Simulation summary

crystal & space group & theory & high-frequency dielectric constant ε_∞ & refractive index n & birefringence magnitude & reflectivity below the band gap & clamped-ion polarisability [Å³ per formula unit] & highest LO frequency of the IR-active modes [cm-1] \\
\hline
K3HoV2O8 & P-3m1 & DFT (r2SCAN) & 3.17 & 1.78 & 0.010 & 0.079 & 22.7 & 1011 \\